r2SCAN predicts that Al12Ir7La2 (P-6, no. 174) has a mean interband ε2 from 800 to 2500 nm of 24. r2SCAN+rVV10 gives C5H7N9 (Pc, no. 7) a calculated band gap of 3.62 eV. r2SCAN+U+rVV10 gives K3AgMn2Br9 (P-3m1) a site moments (Ag) of -0.15 μB and a site moments (Mn) of 4.38 μB. r2SCAN gives Ca2In2O5 (Pnma) an elastic constant (C11) of 214 GPa, an elastic constant (C12) of 84.3 GPa, an elastic constant (C13) of 86.6 GPa, an elastic constant (C22) of 153 GPa, an elastic constant (C23) of 62.5 GPa and an elastic constant (C33) of 163 GPa.